{"formula": "4Hb-tantalum disulfide", "xc": "LDA", "electronic density of states near the Fermi level (within about 0.4 eV) [states/eV per atom]": 0.524}
{"formula": "Fe2CoNi3 intermetallic", "sg": "Cmmm", "case": "(100) face, t_film = 6.9 Å", "xc": "r2SCAN", "WF [eV]": 4.6}
{"formula": "CaNiAgGe", "sg": "P4/nmm", "case": "(100) surface, 9.8 Å film", "xc": "PET-OMat-S (machine-learned potential)", "γ_surf [J/m2]": 0.7}
{"formula": "Ag3Cu7 intermetallic", "sg": "R-3m", "xc": "PBEsol", "bulk modulus K [GPa]": 146}
{"formula": "AgAl intermetallic", "case": "(100)-oriented film, parent-cubic {110} orientation, thickness of about 9 Å, with replacement of the outermost aluminum by tin", "xc": "HSE06", "remark": "doubtful", "electronic density of states near the Fermi level (within about 0.2 eV) [states/eV per atom]": 0.317}
{"formula": "Br4 Cs2 I2 Sn1(100) surface", "sg": "I4/mmm", "case": "t_film = 4.0 Å", "xc": "r2SCAN", "electron affinity [eV]": 4.6}
{"formula": "NiCuIn4 intermetallic", "sg": "P4/mmm", "case": "(101) face, t_film = 14.3 Å", "xc": "HSE06", "remark": "doubtful: it includes the strain energy of another functional's geometry", "γ_surf [J/m2]": 0.9}
{"formula": "TaV2 Laves phase", "sg": "Fd-3m", "case": "Ti-on-vanadium substitution, on 1 of 16 sublattice sites", "xc": "r2SCAN", "substitution energy [eV]": 0.7}
{"formula": "CsClF", "sg": "I4/mmm", "xc": "r2SCAN", "remark": "doubtful", "direction-averaged hole mass mh (harmonic mean) [m0]": 5.151}
{"formula": "O7 Pb4 S1", "sg": "R3", "xc": "HSE06", "calculated energy gap [eV]": 0.0}
{"formula": "magnesium zinc oxide MgZnO2", "sg": "Pna21", "case": "(100) face, t_film = 5.7 Å", "xc": "PBEsol+D3", "electron affinity [eV]": 3.3}
{"formula": "Br3 Cl1 I2 Rb2 Te1", "sg": "Cm", "xc": "AM05", "remark": "doubtful: it includes the strain energy of another functional's geometry", "ΔHf [eV atom⁻¹]": -1.0}